Computed values

| Compound | Symmetry | Functional | Heat of formation [eV per atom] | experiment |
|---|---|---|---|---|
| K2Se5 | C2/m, monoclinic | r²SCAN+rVV10 | -0.7 | - |
| Be2SnSiP4 | I-4, tetragonal | r2SCAN | -0.4 | - |
| CoBe8Ga | R-3m, rhombohedral | r2SCAN | 0.0 | - |
| wurtzite BeO | P63mc | r2SCAN | -3.0 | formation enthalpy -145.7 kcal/mol, or -3.159 eV/atom (bromellite) |